Simulation summary

r2SCAN meta-GGA gives Ge<sub>2</sub>SiC (P-4m2, No. 115) (at 6 gigapascals) a density of states within about 0.2 eV of the Fermi level of 0.040 states/eV per atom. SCAN predicts that Zr6Ga2Al (P-62m) has a density of states within about 0.2 eV of the Fermi level of 1.145 states/eV per atom.